First-principles data

Formula & Symmetry & Case & Method & Remark & Result \\
\hline
Pt7Ir2 & P-31m & - & rMS-RPBEl & - & N(E) within ~0.2 eV of EF 1.569 states/eV per atom \\
Ni2Co2Fe3Mn3 & P4mm & - & BEEF-vdW & doubtful & N(E) within ~0.2 eV of EF 1.264 states/eV per atom; spin polarization P close to the Fermi level 0.57 %; largest single-site spin moment (m_max) 2.625 μ_B \\
Si5Ge3C2 & Cm & at 12 GPa & GFN1-xTB (tight binding) & - & N(E) within ~0.2 eV of EF 0.100 states/eV per atom \\
BiTe & Fm-3m & - & LDA & - & N(E) within ~0.2 eV of EF 0.767 states/eV per atom; Fermi velocity averaged over the Fermi surface 12.14 10⁵ m/s \\
Al3Cu5 & P3m1 & - & HSE06 & doubtful & N(E) within ~0.2 eV of EF 0.230 states/eV per atom \\
TaZrHfS6 & R3 & fixed HfZrTaSe6 cell & rev-vdW-DF2 & - & N(E) within ~0.2 eV of EF 0.504 states/eV per atom \\
Fe2Ta & Fd-3m & - & rMS-RPBEl & - & N(E) within ~0.2 eV of EF 0.856 states/eV per atom; spin polarization P close to the Fermi level -35.38 %; largest single-site spin moment (m_max) 1.648 μ_B \\
SnAlPt2Ca & P4/nmm & - & AM05 & - & N(E) within ~0.2 eV of EF 0.545 states/eV per atom \\
V3Ga (vanadium-gallium) & Pm-3n & fixed Mo3Ga cell & r2SCAN & - & N(E) within ~0.2 eV of EF 1.187 states/eV per atom; spin polarization P close to the Fermi level -53.62 %; largest single-site spin moment (m_max) 0.569 μ_B \\
Mo3As & Pm-3n & - & r2SCAN & doubtful & N(E) within ~0.2 eV of EF 0.520 states/eV per atom \\
Al3Ru4Mo & P4/mmm & - & HSE06 & - & N(E) within ~0.2 eV of EF 0.230 states/eV per atom; G_Hill 135.2 GPa; Young's modulus (Voigt–Reuss–Hill average) 344.5 GPa; elastic constant C11 441.3 GPa; elastic constant C12 167.0 GPa; elastic constant C13 154.9 GPa \\
Ca2N2S & C2/c & at 2 GPa & r2SCAN & - & N(E) within ~0.2 eV of EF 0.476 states/eV per atom \\
In2Au5Ag & Pmm2 & - & r2SCAN-L & - & N(E) within ~0.2 eV of EF 0.312 states/eV per atom \\
Al4Ni5Mo & P4/mmm & (001) biaxial strain, ε = +1.5% & HSE06 & - & N(E) within ~0.2 eV of EF 0.370 states/eV per atom \\
TiYBr6 & Fm-3m & - & SCAN+rVV10 & - & N(E) within ~0.2 eV of EF 0.757 states/eV per atom; spin polarization P close to the Fermi level 100 %; largest single-site spin moment (m_max) 0.913 μ_B \\
BaAu2AlGa & Pmm2 & +1.2% shear strain between [010] and [001] & r2SCAN & - & N(E) within ~0.2 eV of EF 0.558 states/eV per atom; strain energy per atom 0.291 meV atom⁻¹; shear component of the stress tensor 0.321 GPa \\
Ni2CoTa & Amm2 & (001) biaxial strain, ε = -1.5% & WC & - & N(E) within ~0.2 eV of EF 0.385 states/eV per atom \\
CrNbB2 & Amm2 & - & PBEsol & - & N(E) within ~0.2 eV of EF 0.527 states/eV per atom; Fermi velocity averaged over the Fermi surface 3.751 10⁵ m/s \\
PbCo2Mn & Fm-3m & uniaxially strained by +1.5% along [001] & r2SCAN & - & N(E) within ~0.2 eV of EF 0.672 states/eV per atom; Fermi velocity averaged over the Fermi surface 3.862 10⁵ m/s; spin polarization P close to the Fermi level -27.66 %; largest single-site spin moment (m_max) 3.598 μ_B; strain energy per atom 1.174 meV atom⁻¹; σ (uniaxial, tension positive) 1.748 GPa \\
ReTa2S6 & Cm & - & vdW-DF-C09 & - & N(E) within ~0.2 eV of EF 0.383 states/eV per atom \\
UFeGa & P-62m & - & AM05 & - & N(E) within ~0.2 eV of EF 1.653 states/eV per atom; spin polarization P close to the Fermi level 13.48 %; largest single-site spin moment (m_max) 0.312 μ_B \\
SnCd4Se2Te3 & R3m & - & r2SCAN & - & N(E) within ~0.2 eV of EF 0.133 states/eV per atom \\
η-Sn4Au & Ccce & [010], [001] shear strain component = +3% & vdW-DF3-opt1 & - & N(E) within ~0.2 eV of EF 0.451 states/eV per atom \\
Mn4Sr2Si3Ge & Amm2 & - & optB86b-vdW & - & N(E) within ~0.2 eV of EF 0.588 states/eV per atom; spin polarization P close to the Fermi level -29.53 %; largest single-site spin moment (m_max) 2.001 μ_B \\
PtCo2PdNi4 & P-4m2 & - & optPBE-vdW & - & N(E) within ~0.2 eV of EF 1.257 states/eV per atom; spin polarization P close to the Fermi level -66.44 %; largest single-site spin moment (m_max) 1.770 μ_B \\
AlNb2N & P6_3/mmc & (10-10) biaxial strain, ε = -1.2% & PBEsol+D3(BJ)-ATM & - & N(E) within ~0.2 eV of EF 0.273 states/eV per atom \\
Ca2La2Pd2CuAg & Cm & at 1.5 GPa & HSE12s+SOC & - & N(E) within ~0.2 eV of EF 0.572 states/eV per atom \\
Zr2Ru3PtSi2Ge & Amm2 & - & BEEF-vdW & doubtful: the average over energy may be far from the value at the Fermi level itself, and can even change the other way & N(E) within ~0.2 eV of EF 0.638 states/eV per atom \\
WNiAs2 & P6_3/mmc & - & LDA & - & N(E) within ~0.2 eV of EF 0.312 states/eV per atom \\
Cu2RhTi & I4/mmm & - & r2SCAN-L & - & N(E) within ~0.2 eV of EF 0.422 states/eV per atom; Fermi velocity averaged over the Fermi surface 3.755 10⁵ m/s \\
Ag4SrGe3 & P4/mmm & - & PBEsol+D3(BJ) & - & N(E) within ~0.2 eV of EF 0.370 states/eV per atom \\
Fe2MnPd & Fm-3m & - & PBEsol & doubtful & N(E) within ~0.2 eV of EF 1.445 states/eV per atom; spin polarization P close to the Fermi level -5.00 % \\